LaCoNiP2 [I-4m2], (100) surface, 7.6 Å film / PBEsol+DMFT / max. long-lived d moment (PM state): 0.304 μ_B / largest instantaneous d-electron local moment: 1.420 μ_B / ratio of the quasiparticle effective mass to the band mass: 1.282